First-principles data

Bi2GeSe2Te2 in Imm2; PET-OMAD-S (machine-learned potential); lowest optical phonon at the zone centre (negative if imaginary): -96.73 cm⁻¹
AuLa3 in P6_3/mmc; PET-OMat-S (machine-learned potential); lowest optical phonon at the zone centre (negative if imaginary): -56.50 cm⁻¹
LuO6Sc2Y in Imm2; GGA-PBEsol; lowest optical phonon at the zone centre (negative if imaginary): -106.3 cm⁻¹; mean electronic relative permittivity: 4.769; long-wavelength refractive index (mean over directions): 2.184
PtS8Zr3 in R-3m; PET-MAD-S 1.6 (machine-learned potential); lowest optical phonon at the zone centre (negative if imaginary): -32.64 cm⁻¹
ordered Mg0.5Cd0.25Zn0.25S in Cm; PET-MAD-S 1.6 (machine-learned potential); lowest optical phonon at the zone centre (negative if imaginary): 59.24 cm⁻¹
Fe3Nb in Fm-3m; SevenNet-l3i5 (machine-learned potential); lowest optical phonon at the zone centre (negative if imaginary): 200.8 cm⁻¹
B4 zinc oxide, +2.4% axial strain along [0001] at fixed cross-section; DFT-LDA; lowest optical phonon at the zone centre (negative if imaginary): 91.82 cm⁻¹
silicon carbide in R-3m, [11-20] axis strained uniaxially by -1.6%; AM05; lowest optical phonon at the zone centre (negative if imaginary): 189.7 cm⁻¹
InO6RbZr2 in I-42m; revPBE; lowest optical phonon at the zone centre (negative if imaginary): -133.1 cm⁻¹
ordered Si0.125Ge0.875 in Pmm2, under +2.25% shear between [100] and [010]; r²SCAN; lowest optical phonon at the zone centre (negative if imaginary): 80.56 cm⁻¹
rutile titanium dioxide, -2.4% axial strain along [001] at fixed cross-section; PBE+D3(BJ)-ATM; lowest optical phonon at the zone centre (negative if imaginary): 101.6 cm⁻¹; mean electronic relative permittivity: 7.696; long-wavelength refractive index (mean over directions): 2.774 [measured: unstrained TiO2 (rutile, P42/mnm): electronic permittivity 7 (single crystal, direction not clearly stated), refractive index 2.7 (in air)]
N6SnTi5 in C2/m; PET-MAD-S 1.6 (machine-learned potential); lowest optical phonon at the zone centre (negative if imaginary): 143.3 cm⁻¹
beryllium in P6_3/mmc, (0001) biaxial strain, ε = +0.8%; AM05 (remark: doubtful); lowest optical phonon at the zone centre (negative if imaginary): 493.9 cm⁻¹
Al2Nb in I4/mmm, pressure: 9 GPa; PET-OMAD-S (machine-learned potential); lowest optical phonon at the zone centre (negative if imaginary): 264.9 cm⁻¹
NbWAl in P-6m2; MACE-MPA-0 (machine-learned potential); lowest optical phonon at the zone centre (negative if imaginary): -150.5 cm⁻¹
CuCd in Pm-3m, +1.5% biaxial strain in the (001) plane, other dimensions held; GGA-PBEsol; lowest optical phonon at the zone centre (negative if imaginary): 155.0 cm⁻¹